DFT results

Formula & Space group & System & Method & Result \\
\hline
Al2In2AsSb3 & Pmm2 & - & GGA-PBEsol & longest In–neighbour distance in the first coordination sphere 2.792 Å \\
InGaS3 & C2/m & -0.5% biaxial strain in the (001) plane & r2SCAN meta-GGA & longest In–neighbour distance in the first coordination sphere 2.822 Å; strain along the (001) plane normal 0.267 % \\